DFT (PBEsol) run on strontium metaniobate (P-31m, trigonal), -0.8% (0001) biaxial strain finished: conduction-band effective mass = 1.41 m_e
DFT (PBEsol) run on Pb3CdTe4 (R-3m, rhombohedral), ε_biax = +2.4% in the (0001) plane, all other strains zero finished: conduction-band effective mass = 0.14 m_e
DFT (LDA) run on C6Cl6 (P21/c) (remark: doubtful) finished: conduction-band effective mass = 0.74 m_e
DFT (r2SCAN) run on lithium metaaluminate (P63/mmc, hexagonal), pressurized to 4 GPa finished: conduction-band effective mass = 0.53 m_e
DFT (PBEsol) run on diindium tritelluride (I41md, tetragonal) (remark: doubtful) finished: conduction-band effective mass = 0.39 m_e; vs measured: In2Te3 (F-43m): electron mass = 0.7 m_e (300 K)
DFT (PBEsol) run on BaRhO6I (P312, trigonal), pressurized to 15 GPa (remark: doubtful: two programs disagree under PBEsol) finished: conduction-band effective mass = 1.43 m_e
HLE17 run on CsNaInBi (R3m, rhombohedral) (remark: doubtful) finished: conduction-band effective mass = 0.72 m_e
DFT (PBEsol) run on Na2TiWN4 (I-4) (remark: doubtful) finished: conduction-band effective mass = 0.85 m_e
DFT (PBEsol) run on Sr2In2S5 (Ima2) finished: conduction-band effective mass = 0.32 m_e
TASK run on HfZr2SiO8 (Immm, orthorhombic) (remark: doubtful) finished: conduction-band effective mass = 1.06 m_e
TM run on PtS2O8 (C2/m, monoclinic) finished: conduction-band effective mass = 2.18 m_e
SG4 run on AgLiAl2Te4 (I-4) finished: conduction-band effective mass = 0.17 m_e
DFT (r2SCAN) run on Ag2ZnSiO4 (Pc, monoclinic), +0.8% (001) biaxial strain finished: conduction-band effective mass = 0.34 m_e
GLLB-SC run on K2NiF4-type C2S, pressurized to 8 GPa finished: conduction-band effective mass = 0.67 m_e
DFT (r2SCAN) run on GaAl2N3 (Amm2) finished: conduction-band effective mass = 0.27 m_e
DFT (r2SCAN) run on WTeO6 (Cmmm, orthorhombic), ε_biax = +1.6% in the (100) plane, all other strains zero finished: conduction-band effective mass = 0.36 m_e